{"formula": "slab model of the tetragonal HfO2 (101) surface (P42/nmc, free-standing, 6 cation layers)", "case": "bare slab with 1 Mg replacing Hf in the second cation layer and 1 oxygen vacancy per 45 Å² in-plane cell, indices in the 3.6 × 3.6 × 5.2 Å basis", "xc": "r²SCAN on r²SCAN+rVV10 geometries", "remark": "the same calculation in r2SCAN+rVV10 missed its lab check; the doped film is only metastable; includes the doped film's leaving its phase with the dopants in the middle", "segregation energy from the film's middle (negative if favorable) [eV per Mg]": 0.585}
{"formula": "free-standing α-Al2O3(10-10) slab (corundum, R-3c) with 8 cation layers", "case": "indexed on a 4.8 × 4.8 × 13.0 Å cell, 2×1 cell, bare, doped with 2 Mg for Al and 1 O vacancy per 123 Å² cell, dopants in the second cation layer", "xc": "LDA on r²SCAN+rVV10 geometries", "remark": "the same calculation in r2SCAN+rVV10 missed its lab check; includes a move of the O vacancy to the surface", "segregation energy from the film's middle (negative if favorable) [eV per Mg]": -0.498}